(cyclopentadienyl)tris(dimethylamido)hafnium adsorbed on a full inhibitor layer of pyridine (bound by pyridine → C5H4N* + ½ H2; 4.7 per nm²), less one molecule per cell, on bare copper(111) (supercell area of 1.48 nm²) was studied in r²SCAN+rVV10 (remark: not checked against measurements), where its molecular ΔE_ads (negative for binding) equals -0.92 eV.
Within HSE06-D3(BJ)//r²SCAN+rVV10, HfI4 adsorbed on a full inhibitor layer of butylphosphonic acid (bound by BuPO3H2 + OH* → PC4H10O3* + H2O; 3.3 per nm²) on amorphous HfO2 surface with an OH density of 6.7 nm⁻² (supercell area of 1.19 nm²) (remark: not checked against measurements; one patch of a glass that a learned potential made) is found to have a molecular ΔE_ads (negative for binding) of -0.85 eV.
Bis(ethylcyclopentadienyl)ruthenium adsorbed on a full inhibitor layer of 1-hexyne (bound by BuCCH → C6H9* + ½ H2; 5.6 per nm²), less one molecule per cell, on bare TiN(100) (1.78 nm² cell) was studied in rev-vdW-DF2//r²SCAN+rVV10 (remark: not checked against measurements; its electronic state is in doubt), where its molecular ΔE_ads (negative for binding) equals -0.60 eV.
Tricarbonyl(1,3-cyclohexadiene)ruthenium adsorbed on a full inhibitor layer of (dimethylamino)trimethylsilane (bound by SiMe3(NMe2) → SiC5H14N* + ½ H2; 1.9 per nm²) on bare ruthenium(0001) (supercell area of 1.57 nm²) was studied in rev-vdW-DF2//r²SCAN+rVV10 (remark: not checked against measurements; it binds more strongly between the inhibitors), where its molecular ΔE_ads (negative for binding) equals -0.37 eV.
Within optB88-vdW//r²SCAN+rVV10, butanal adsorbed on a-MoO3 surface (4.1 OH nm⁻²) representing the native oxide of molybdenum (supercell area of 1.46 nm²) (remark: not checked against measurements; one patch of a glass that a learned potential made) is found to have a molecular ΔE_ads (negative for binding) of -1.16 eV.
Mo(CO)6 adsorbed on a full inhibitor layer of 1,2,4-triazole (bound by triazole + OH* → C2H2N3* + H2O; 2.7 per nm²), less one molecule per cell, on amorphous Al2O3 surface with an OH density of 7.2 nm⁻² (supercell area of 1.11 nm²) was studied in r²SCAN+rVV10 (remark: not checked against measurements; one patch of a glass that a learned potential made; the slab has a lower form), where its molecular ΔE_ads (negative for binding) equals -0.65 eV.
Within rev-vdW-DF2//r²SCAN+rVV10, HfCl4 adsorbed on a full inhibitor layer of pyridine (bound by pyridine + H* → C5H6N*; 1.4 per nm²) on amorphous TiO2 surface with an OH density of 4.1 nm⁻² (supercell area of 1.46 nm²) (remark: not checked against measurements; includes a rearrangement of the surface; one patch of a glass that a learned potential made; the reference layer relaxed to a lower form) is found to have a molecular ΔE_ads (negative for binding) of -1.31 eV.
Within r²SCAN+rVV10, (cyclopentadienyl)tris(dimethylamido)hafnium adsorbed on a full inhibitor layer of isopropanol (bound by iPrOH → C3H7O* + ½ H2; 4.0 per nm²) on bare tungsten(110) (supercell area of 1.48 nm²) (remark: not checked against measurements) is found to have a molecular ΔE_ads (negative for binding) of -0.79 eV.
Within rev-vdW-DF2//r²SCAN+rVV10, dimethylbis(methylcyclopentadienyl)hafnium adsorbed on amorphous SiO2 with 4.1 OH per nm² (1.45 nm² cell) (remark: not checked against measurements; one patch of a glass that a learned potential made; the slab has a lower form) is found to have a molecular ΔE_ads (negative for binding) of -0.95 eV.
Within r²SCAN+rVV10, H2 adsorbed on θ-TaN(0001), with a full layer of NH in the places of the next N (supercell area of 0.89 nm²) (remark: not checked against measurements) is found to have a molecular ΔE_ads (negative for binding) of -0.06 eV.
Tetrakis(dimethylamido)hafnium adsorbed on a full inhibitor layer of 3-hexyne (bound by hexyne → C6H9* + ½ H2; 3.4 per nm²), less one molecule per cell, on bare cobalt(0001) (supercell area of 1.47 nm²) was studied in optB88-vdW//r²SCAN+rVV10 (remark: not checked against measurements), where its molecular ΔE_ads (negative for binding) equals -1.04 eV.
MoO2Cl2 adsorbed on a full inhibitor layer of CF3COOH (bound by CF3COOH → C2OF3* + O* + ½ H2; 3.9 per nm²) on bare molybdenum(110) (supercell area of 1.54 nm²) was studied in optB88-vdW//r²SCAN+rVV10 (remark: not checked against measurements), where its molecular ΔE_ads (negative for binding) equals -1.61 eV.
MoO2Br2 adsorbed on AlN(0001) with three NH2 and one NH3 per four surface Al atoms (supercell area of 1.00 nm²) was studied in rev-vdW-DF2//r²SCAN+rVV10 (remark: not checked against measurements; includes a surface proton's move; the polar slab has an unscreened field), where its molecular ΔE_ads (negative for binding) equals -0.59 eV.
Within rev-vdW-DF2//r²SCAN+rVV10, tetrakis(dimethylamido)hafnium adsorbed on a full inhibitor layer of bis(dimethylamino)dimethylsilane (bound by SiMe2(NMe2)2 + H* → SiC4H12N* + C2H7N; 2.0 per nm²) on β-phase Si3N4(0001) covered by 6.0 OH and 6.0 NH per nm² (supercell area of 1.50 nm²) (remark: not checked against measurements; the slab has a lower form) is found to have a molecular ΔE_ads (negative for binding) of -0.54 eV.
PCl3 adsorbed on Cl/Si0.5Ge0.5(100)-(2×1) (two Cl per dimer, one on each atom) (supercell area of 1.22 nm²) was studied in rev-vdW-DF2//r²SCAN+rVV10 (remark: not checked against measurements; one random arrangement of the alloy), where its molecular ΔE_ads (negative for binding) equals -0.28 eV.
H2O adsorbed on a full inhibitor layer of bis(dimethylamino)dimethylsilane (bound by SiMe2(NMe2)2 + H* → SiC4H12N* + C2H7N; 3.1 per nm²) on amorphous Ta2O5 surface with an OH density of 4.7 nm⁻² (supercell area of 1.27 nm²) was studied in HSE06-D3(BJ)//r²SCAN+rVV10 (remark: r2SCAN+rVV10 missed its lab check on layers' densities and losses; one patch of a glass that a learned potential made; the slab has a lower form), where its molecular ΔE_ads (negative for binding) equals -0.65 eV.